Calculated properties

Calculations on the reaction SiF2I2* → SiF2I* + I* on Si-terminated tetragonal MoSi2(112) with RPBE//rev-vdW-DF2 (remark: the reactant is unbound in this method, so this means little) yield an activation barrier from the adsorbed reactant of 0.36 eV.